Calculated properties

crystal	system	functional	remark	core-level N 1s binding energy (from the Fermi level, calibrated to one measured line) [eV]
bare Ru(0001)	N atom (bonded to 2 C and Si; one of 2 alike) of intact adsorbed SiH2(NEt2)2, coverage 0.63 per nm²	r2SCAN ΔSCF on r2SCAN+rVV10 geometries	its lab check passed, but had no case like this; at best metastable, as a reacted form is lower	398.34